{"compound": "a-HfO2 between two TiN(001) contacts", "system": "O vacancy (4.3 Å into the amorphous HfO2 from the electrode's outer plane; nearest its centre are Hf at 2.0 Å, Hf at 2.1 Å and Hf at 2.2 Å) in a stack", "method": "PBEsol on r2SCAN geometries", "remark": "atoms' shifts narrowly missed their lab check; one small model of the interface; the stack has a lower, rebuilt form", "initial-state Hf 4f binding-energy shift caused by the defect (one atom 2.0 Å from the defect's centre) [eV]": -0.02, "initial-state Hf 4f binding-energy shift caused by the defect (one atom 2.1 Å from the defect's centre) [eV]": -0.11, "initial-state Hf 4f binding-energy shift caused by the defect (one atom 2.2 Å from the defect's centre) [eV]": -0.21, "initial-state O 1s binding-energy shift caused by the defect (one atom 2.5 Å from the defect's centre) [eV]": 0.09, "initial-state O 1s binding-energy shift caused by the defect (one atom 2.6 Å from the defect's centre, the 3rd highest in value of 3 sorts there) [eV]": 0.05, "initial-state O 1s binding-energy shift caused by the defect (one atom 2.6 Å from the defect's centre, the 2nd highest in value of 3 sorts there) [eV]": 0.13}
{"compound": "gaseous Co(acac)", "system": "name: (acetylacetonato)cobalt", "method": "binary-encounter-Bethe (BEB) theory on Hartree-Fock orbitals with an ωB97M-V threshold", "remark": "not checked against measurements; Hartree-Fock's electronic state may differ from DFT's", "total electron-impact ionization cross section at 8 eV [Å²]": 0.328, "total electron-impact ionization cross section at 10 eV [Å²]": 0.866, "total electron-impact ionization cross section at 12 eV [Å²]": 1.53, "total electron-impact ionization cross section at 15 eV [Å²]": 2.58, "total electron-impact ionization cross section at 20 eV [Å²]": 5.28, "total electron-impact ionization cross section at 30 eV [Å²]": 9.92}
{"compound": "wurtzite GaN", "space_group": "P63mc", "system": "P on N's site next to interstitial F, charge +3", "method": "r²SCAN", "Bader charge of Ga (one atom 2.1 Å from the defect's centre) [e]": 1.64, "Bader charge of Ga (one atom 2.2 Å from the defect's centre) [e]": 1.63, "Bader charge of N (one atom 2.2 Å from the defect's centre) [e]": -1.73, "Bader charge of Ga (one atom 2.3 Å from the defect's centre) [e]": 1.27, "Bader charge of Ga (one atom 2.9 Å from the defect's centre) [e]": 1.66, "Bader charge of N (one atom 2.9 Å from the defect's centre) [e]": -1.81}
{"compound": "bond-breaking step RuO3* → RuO2* + O* on nitrogen-precovered ruthenium (0001), 5.9 N nm⁻²", "system": "1.02 nm² cell", "method": "r2SCAN+rVV10//rev-vdW-DF2", "remark": "this method puts whole depositions too far uphill", "reaction energy (each species adsorbed separately) [eV]": -0.39}
{"compound": "α-quartz SiO2", "system": "As-for-O substitution (AsO), net spin 0 μB at charge +1 and 1 μB at charge 0", "method": "HISS", "remark": "the spin is unsure; a lower state was found; such values missed their lab check", "emission width at 0 K (electron capture at charge +1) [eV]": 0.59, "emission width at 0 K (hole capture at charge 0) [eV]": 0.54}
{"compound": "amorphous gallium-zinc oxide (1:1 Ga:Zn)", "system": "Ga atom (neighbours O at 1.87, 1.91, 1.92, 2.01 and 2.06 Å; nearest metal Ga at 3.11 Å; 3.82 Å from the defect) at interstitial H (charge 0; as H on metal; nearest metals Zn at 1.8 Å, Ga at 2.6 Å, Ga at 2.7 Å, Ga at 2.8 Å and Ga at 2.9 Å)", "method": "HSE06 on r2SCAN geometries", "remark": "a learned potential made the glass; this method's Ga and In couplings were 30 to 70% too small in two measured radicals; the isotropic part lacks core polarization; this form is never the stable one in HSE06", "isotropic ⁶⁹Ga hyperfine coupling [MHz]": -13.4, "principal ⁶⁹Ga hyperfine value (smallest in size) [MHz]": -12.4, "principal ⁶⁹Ga hyperfine value (middle in size) [MHz]": -13.8, "principal ⁶⁹Ga hyperfine value (largest in size) [MHz]": -14.0}
{"compound": "the reaction NH3* + F* → NH2* + HF* on Al/Rh-terminated RhAl(110)", "method": "harmonic transition-state theory on RPBE//rev-vdW-DF2", "log10 of the backward rate constant in s⁻¹ (300 °C, per site at unit coverages)": 9.3}
{"compound": "the reaction CHCHCHCHCHCH* → CHCHCHCHCHC* + H* on Co(0001)", "method": "rev-vdW-DF2", "C-H distance in the transition state (breaking bond) [Å]": 1.68, "magnitude of the transition state's imaginary frequency (rigid slab) [cm-1]": 747, "net Bader charge on the adsorbate in the transition state [e]": -1.11, "zero-point correction to the forward barrier [eV]": -0.12}
{"compound": "amorphous In-Ga-Zn oxide (In:Ga:Zn = 1:2:1)", "system": "O atom (bonded to 2 In, 1 Ga and 1 Zn at 2.00 to 2.12 Å), defect-free, quenched sample 2", "method": "LAK on r2SCAN geometries", "remark": "such values missed their lab check; a learned potential made the glass", "quadrupole coupling C_Q of ¹⁷O [MHz]": -2.48}
{"compound": "wurtzite-phase AlN(0001) film with top and bottom NbN(110) electrodes shorted together", "system": "8 cation planes thick, rock-salt NbN strained to fit the film, abrupt single-domain model, at the interface that the polarization points toward", "method": "r2SCAN+rVV10", "remark": "not checked against measurements", "areal density of contacts from the film's Al to the electrode's N [per nm²]": 6.0, "shortest length of contacts from the film's Al to the electrode's N [Å]": 1.98, "mean length of contacts from the film's Al to the electrode's N [Å]": 2.02, "areal density of contacts from the film's Al to the electrode's Nb [per nm²]": 18.0, "shortest length of contacts from the film's Al to the electrode's Nb [Å]": 2.62, "mean length of contacts from the film's Al to the electrode's Nb [Å]": 2.93}
{"compound": "gas-phase dissociation Nb(NMe2)⁻ → Nb + NMe2⁻", "method": "ωB97M-V//ωB97X-D3(BJ)", "remark": "not checked against measurements", "dissociation energy at 0 K [eV]": 3.47}
{"compound": "the gas-phase reaction BMe2(nBu) → BHMe2 + C4H8", "system": "C4H8: 1-butene", "method": "PBE0-D3(BJ)", "magnitude of the transition state's imaginary frequency [cm-1]": 78, "C-H distance in the transition state (breaking bond) [Å]": 2.200, "B-C distance in the transition state (breaking bond) [Å]": 2.117, "B-H distance in the transition state (forming bond) [Å]": 1.214}
{"compound": "amorphous TiO2 film surface with an areal OH density of 4.1/nm²", "system": "tricarbonyl(trimethylenemethane)ruthenium adsorbed on a full inhibitor layer of acetylacetone (enol) (bound by Hacac + OH* → C5H7O2* + H2O; 2.0 per nm²), less one molecule per cell,, 1.46 nm² cell, gas at 10 Pa", "method": "transition-state theory on HSE06-D3(BJ)//r2SCAN+rVV10", "remark": "not checked against measurements; one patch of a glass that a learned potential made; with estimated vibrations", "log10 of the equilibrium fractional coverage by the intact molecule, ignoring reactions (250 °C)": -6.0}
{"compound": "Si2N2O (amorphous)", "system": "reaction Si-O + H2O → Si-OH + H-O of one molecule with one Si-O bond, at the bond with the lowest transition state found", "method": "PBE0-D3(BJ) on r2SCAN+rVV10 geometries", "remark": "barely checked against measurements; a learned potential made the glass; probably about 0.2 eV too low, to judge by coupled cluster on molecules; the attacked bond doesn't fully break", "activation barrier (from the molecule's lowest state beside the bond) [eV]": 0.54}
{"compound": "a-Ga2O3", "system": "O atom (bonded to 4 Ga; to 3 Ga without the defect; 2.63 Å from the defect) at an O vacancy holding one H (charge -1; as H on metal; the missing O was bonded to 3 Ga; nearest metals Ga at 1.6 Å, Ga at 1.6 Å, Ga at 2.1 Å, Ga at 3.3 Å and Ga at 3.4 Å)", "method": "r²SCAN", "remark": "such values missed their lab check; a learned potential made the glass; metals trap two of the electrons, and in HSE06 such forms are almost never as stable as charge +1", "quadrupole coupling C_Q of ¹⁷O [MHz]": -3.16, "field-gradient asymmetry η": 0.63}
{"compound": "single Sb adatom on a free monolayer of MoS2, with one top S in 16 missing", "system": "unreacted with the surface", "method": "HSE06+D3(BJ)//r2SCAN+rVV10", "remark": "the same calculation in r2SCAN+rVV10 missed its lab check", "binding energy against the free atom (positive if bound) [eV]": 3.94}